InGaZnO$_4$ with an amorphous structure, In atom (neighbours O at 2.06, 2.08, 2.10, 2.10 and 2.20 Å; nearest metal Ga at 3.15 Å), quenched sample no. 5, free of defects by LAK ΔSCF on r²SCAN geometries (remark: not checked against measurements; a learned potential made the glass) -> ΔBE(In 3d) relative to the In mean in the defect-free film -0.14 eV
non-crystalline In–Ga–Zn oxide with [In]:[Ga]:[Zn] = 2:1:1, In atom (neighbours O at 2.03, 2.05, 2.07, 2.19 and 2.52 Å; nearest metal Ga at 3.07 Å; 3.07 Å from the defect) at interstitial H (charge +1; as a hydroxyl; nearest metals Zn at 2.5 Å, In at 2.5 Å, In at 2.6 Å, Ga at 2.7 Å and In at 3.1 Å) by r²SCAN ΔSCF (remark: not checked against measurements; a learned potential made the glass; without the cell's charged background, about 0.2 eV higher per unit of positive charge) -> ΔBE(In 3d) relative to the In mean in the defect-free film 0.47 eV
bixbyite In$_2$O$_3$, substitutional gallium on the indium site next to a hydrogen interstitial defect, charge +1, on the In site with 6 O at 2.13 to 2.23 Å, atom: In with 6 O at 2.16 to 2.21 Å, 2.3 Å from the defect by HSE06 ΔSCF on r²SCAN geometries (remark: such values missed their lab check, which had only other elements) -> ΔE$_B$(In 3d) relative to the same site in the perfect lattice 0.58 eV, In 3d core-level binding energy shift relative to the average over In sites in the perfect crystal 0.60 eV
non-crystalline In–Ga–Zn oxide with [In]:[Ga]:[Zn] = 10:1:1, In atom (with a share of the trapped electrons; neighbours O at 2.12, 2.14, 2.15 and 2.21 Å; nearest metal In at 2.90 Å; 1.83 Å from the defect) at an O vacancy (charge 0; the missing O was bonded to 2 In and 1 Ga; nearest metals In at 1.7 Å, In at 1.8 Å, Ga at 2.2 Å, In at 3.6 Å and Zn at 3.8 Å) by HSE06 ΔSCF on r²SCAN geometries (remark: not checked against measurements; a learned potential made the glass; it may ionize in a larger cell) -> ΔBE(In 3d) relative to the In mean in the defect-free film -0.46 eV
non-crystalline In–Ga–Zn oxide with [In]:[Ga]:[Zn] = 3:1:2, In atom (neighbours O at 2.06, 2.10, 2.11, 2.12 and 2.29 Å; nearest metal Ga at 3.06 Å; 2.41 Å from the defect) at an O vacancy (charge +2; the missing O was bonded to 3 In and 1 Zn; nearest metals In at 2.4 Å, In at 2.5 Å, In at 2.6 Å, Zn at 2.8 Å and In at 3.5 Å) by LAK ΔSCF on r²SCAN geometries (remark: not checked against measurements; a learned potential made the glass; without the cell's charged background, about 0.2 eV higher per unit of positive charge) -> ΔBE(In 3d) relative to the In mean in the defect-free film -0.04 eV